crystal & symmetry & system & functional & remark & highest zone-center phonon [cm⁻¹] \\
\hline
CaSr$_{2}$O$_{3}$ & P$\bar{3}$m1 & (0001)-plane biaxial strain: -1% & PET-OMat-S (machine-learned potential) & without LO-TO splitting & 458 \\
AlZn$_{3}$Mg$_{2}$ & R$\bar{3}$m & (0001)-plane biaxial strain: +1.6%, cell clamped out of plane & DFT-r2SCAN & without LO-TO splitting & 342 \\
V$_{5}$NbHf$_{2}$S$_{12}$ & P1 & - & DFT-r2SCAN & without LO-TO splitting & 428 \\
NiRh$_{2}$Ta & P4/mmm & - & DFT-r2SCAN & without LO-TO splitting & 237 \\
Hf2Zr2C & P4/mmm & - & DFT-PBEsol & without LO-TO splitting & 517 \\
ZnCaOS & P6$_{3}$mc & uniaxially strained by +1.5% along [11$\bar{2}$0] & DFT-r2SCAN & without LO-TO splitting & 618 \\
GaAlB2Sb4 & Amm2 & - & DFT-r2SCAN & without LO-TO splitting & 528 \\
PdRb$_{2}$Te$_{2}$ & Immm & - & DFT-PBEsol & without LO-TO splitting & 202 \\
B2 AlCo & Pm$\bar{3}$m & - & DFT-HSE06 & without LO-TO splitting & 341 \\
Al4NAs3 & Amm2 & - & PET-OMAD-S (machine-learned potential) & without LO-TO splitting & 545 \\
TiCa$_{6}$S$_{8}$ & Fm$\bar{3}$m & - & DFT-PBEsol & without LO-TO splitting & 290 \\
VTiSi & P4/nmm & - & N12 & without LO-TO splitting & 403 \\
PdTe$_{5}$ & P2/m & +3.6% [100]/[010] shear strain & PET-OMAD-S (machine-learned potential) & without LO-TO splitting & 163 \\
MgCd2WO6 & R3 & - & PET-OMat-S (machine-learned potential) & without LO-TO splitting & 769 \\
GaB$_{2}$ & P6/mmm & lattice fixed to that of AlB$_{2}$ & DFT-HSE06 & without LO-TO splitting & 996 \\
AlZn$_{2}$Ti & P4/mmm & - & DFT-r2SCAN & without LO-TO splitting & 353 \\
IrCs$_{4}$O$_{4}$ & C2/m & - & DFT-r2SCAN & without LO-TO splitting & 696 \\
CdMg$_{3}$Au$_{2}$Pd$_{6}$ & I4mm & lattice fixed to that of Pd$_{6}$Au$_{2}$Zn$_{3}$Cd & DFT-r2SCAN & without LO-TO splitting & 349 \\
ZnAg$_{2}$SiO$_{4}$ & Pc & +1% strain along [001], no Poisson relaxation & DFT-r2SCAN & without LO-TO splitting & 922 \\
NiIr$_{5}$ & P4/mmm & - & SevenNet-0 (machine-learned potential) & without LO-TO splitting & 164 \\
NiCr$_{2}$ & Fmmm & - & AM05 & without LO-TO splitting & 338 \\
ScAlN2 & R-3m & -0.8% uniaxial strain along [11-20] & DFT-r2SCAN & without LO-TO splitting & 706 \\
RbLiZnO2 & I-4m2 & - & DFT-PBEsol & without LO-TO splitting & 523 \\
Hg$_{2}$Ge$_{2}$P$_{3}$Sb & C2 & lattice fixed to that of Hg$_{2}$Ge$_{2}$P$_{3}$As & PET-MAD-S 1.6 (machine-learned potential) & without LO-TO splitting & 383 \\